Computed values

compound & case & method & remark & result \\
\hline
O dangling bond (backed by one Si) with added H near the interface of amorphous SiO2 on monolayer MoS2 & distance from interface 2 into the amorphous SiO$_{2}$: 3.4 Å & HISS & one site in one model; a lower structure may be missing; the same calculation in HSE06 missed its lab check & H binding energy at fixed charge state q = 0 (free-atom reference, positive = bound) 5.50 eV; binding energy relative to a free H atom, positive if bound, Fermi level at the valence-band top of 1L MoS$_{2}$ 5.50 eV; binding energy (positive if bound) relative to a free H atom, Fermi level at mid-gap of monolayer MoS$_{2}$ 5.47 eV; atomic H binding energy (positive if bound), E$_{F}$ at the CBM of single-layer MoS$_{2}$ 4.40 eV \\
•N≡Si2Ga dangling bond with an added H, near the interface of Si$_{3}$N$_{4}$ on polar-face GaN & 1.1 Å deep in a-Si$_{3}$N$_{4}$ on Ga-face GaN (0001), interface 1 & HSE06 & one site in one model; a lower structure may be missing; a form with H as a separate proton is probably lower; not checked against measurements & H binding energy at fixed charge state q = 0 (free-atom reference, positive = bound) 4.19 eV; binding energy with respect to free atomic hydrogen (positive if favorable) for a Fermi level at the GaN valence band edge 2.90 eV \\